Within DFT (r2SCAN), the (110) surface plane of TiCo2Mn (space group Fm-3m) (d_slab = 8.0 Å) (remark: doubtful: it includes the strain energy of another functional's geometry) is found to have a surface energy of 2.56 J/m^2.
The (11-20) surface plane of WC-type tungsten mononitride (d_slab = 8.6 Å) was studied in MACE-MPA-0 (machine-learned potential), where its surface energy equals 2.22 J/m^2.
Within PET-MAD-S 1.6 (machine-learned potential), the (001) surface plane of rock salt scandium mononitride (d_slab = 18.1 Å) is found to have a surface energy of 1.47 J/m^2.
The (11-20) surface plane of CaCuP (space group P63/mmc) (d_slab = 6.1 Å) was studied in PET-MAD-S 1.6 (machine-learned potential), where its surface energy equals 1.32 J/m^2.